At the r2SCANh level, ScInTe₃ (space group No. 12) shows a total magnetic moment per atom of 0.00 μ_B/atom. According to r2SCAN+U fit to orders, CaCrF₆ (space group No. 148) has a width of the magnon spectrum from mapping the energies of magnetic orders onto a spin model of 1 meV, a Curie–Weiss temperature Θ_CW from exchange parameters fitted to magnetic orderings of 3 K, a mean-field Curie temperature from energy mapping of 3.0 K and a spin-wave stiffness D from energy mapping of 4 meV Å². According to DFT-r2SCAN, RbYMnWO₆ (space group No. 4) has a G of 35 GPa and a Young's modulus E of 91 GPa. At the DFT-r2SCAN level, the RhZn₇(211) surface (space group No. 225) (remark: perhaps lowered by a distortion) shows a surface energy σ of 1.04 J/m². At the DFT-r2SCAN level, Li8Sb2Te (space group Immm) shows a G of 25 GPa and a Young's modulus E of 58 GPa. At the DFT-r2SCAN level, the Zn₃MoN₄(010) surface (space group No. 31) shows an ionisation energy of 5.54 eV. At the DFT-PBEsol level, HfZrC (space group No. 12) shows a density ρ of 9.55 g/cm3, an energy above the convex hull of competing phases of 30 meV atom⁻¹ and a N(E_F) of 0.51 per eV per atom. According to DFT-r2SCAN, the Fe₃Al₂Ge(11-22) surface (space group No. 194) has a surface energy σ of 1.67 J/m². At the derived from the RPA on the volume (on r2SCAN's orbitals) level, Th5PSe4 (space group I4/mmm) shows a RPA-calculated Th mass loading per unit volume of 7.54 g/cm3. According to DFT-r2SCAN, ordered Zr₀.₇₅Ti₀.₂₅O₂ (space group No. 121) has a total magnetic moment per atom of 0.00 μ_B/atom. According to DFT-r2SCAN, the Ti₉O₂N₄(11-20) surface (space group No. 165) has a surface energy σ of 2.60 J/m². According to DFT-r2SCAN, MgZr₅In₃ (space group No. 193) has a volume per atom of 22.2 A^3/atom.